When a single adatom of W on the Ir(111) substrate capped with one pseudomorphic Pt layer is calculated with transition-state theory on r²SCAN+rVV10 (remark: not checked against measurements; the added element's arrangement is assumed; the prefactor is assumed, and may be tenfold off), the exchange rate per path with a surface atom at 25 °C is 24 s⁻¹, the exchange rate per path with a surface atom at 100 °C is 5900 s⁻¹, the exchange rate per path with a surface atom at 250 °C is 3.4e+06 s⁻¹ and the exchange rate per path with a surface atom at 400 °C is 1.2e+08 s⁻¹.
When an individual Ta adatom on Au(111) at +1.5% (tensile) in-plane biaxial strain is calculated with transition-state theory on r²SCAN+rVV10 (remark: not checked against measurements; the adatom is metastable, as it's lower once it enters or rearranges the surface; the prefactor is assumed, and may be tenfold off; only a scale, as the barrier is under 3 kT), the exchange rate per path with a surface atom at 250 °C is 7e+11 s⁻¹ and the exchange rate per path with a surface atom at 400 °C is 1.7e+12 s⁻¹.